Simulation summary

At the r²SCAN+rVV10 with HSE06 band edges level, the hexagonal Cr2AlC(0001)/tetragonal BaO2(001) interface (remark: this method failed a lab check: a barrier's change between two metals on one substrate) shows an electron barrier of 3.12 eV and a hole barrier of 0.73 eV.

At the r²SCAN with HSE06 band edges level, NbIr3 on GaN(000-1) (remark: this method failed its lab check) shows an electron barrier of 2.19 eV and a hole barrier of 0.96 eV.

According to r²SCAN+rVV10 with HSE06 band edges, Pd(111) bonded to InTaO4(010) has an electron barrier of 2.39 eV.

At the r²SCAN+rVV10 with HSE06 band edges level, the CsCl-type VTc(110)/cuprite Cu2O(110) interface (remark: this method failed a lab check: a barrier's change between two metals on one substrate) shows an electron barrier of 1.03 eV and a hole barrier of 0.92 eV.

At the r²SCAN with HSE06 band edges level, Pt3Sn/AlGaAs2(110) (remark: this method failed its lab check) shows an electron barrier of 0.74 eV and a hole barrier of 1.00 eV.

At the r²SCAN+rVV10 with HSE06 band edges level, the tetragonal Ir3Si(001)/B1 NaI(100) interface (remark: this method failed a lab check: a barrier's change between two metals on one substrate) shows an electron barrier of 1.81 eV and a hole barrier of 2.66 eV.

At the r²SCAN with hybrid band edges level, amorphous Ti0.6Si0.4O2 on InGaAs2 (remark: a learned potential made the glass; this method failed its lab check) shows an electron barrier of 2.17 eV and a hole barrier of 3.428 eV.

According to r²SCAN with hybrid band edges, the a-Al0.9Ta0.1O1.6/4H-SiC interface (remark: a learned potential made the glass; this method failed a lab check: barrier for electrons) has an electron barrier of 1.177 eV.